First-principles data

crystal  space group  system  method  result  measured
monoclinic GeLiO5Ta  C2/c  point defect In_Ge, 1 of 4 replaced  DFT (PBEsol)  cell parameter a 7.708 Å; cell parameter along the b axis 8.191 Å; c-axis lattice parameter 7.607 Å; ⟨d⟩ from the doped site to its 4 NNs 2.026 Å; ΔV/V (per-atom volumes) 2.594 %  -
TaAl12  Im-3  -  DFT (PBE)  cell parameter a 7.669 Å; volumetric mass density 3.716 g/cm3; mean distance to the closest neighbouring atom 2.779 Å; minimum distance between any two atoms 2.779 Å  -
CaAu2Si2  Fmmm  -  DFT (PBEsol)  cell parameter a 6.094 Å; cell parameter along the b axis 6.085 Å; c-axis lattice parameter 9.990 Å; volumetric mass density 8.790 g/cm3; mean distance to the closest neighbouring atom 2.590 Å; average nearest-neighbor distance around Au (CN = 4) 2.537 Å  -
rhombohedral BiSe2Tl  R-3m  -  DFT (PBE)  cell parameter a 4.317 Å; c-axis lattice parameter 22.91 Å  a = 4.24, c = 22.33 Å (rhombohedral, hexagonal axes)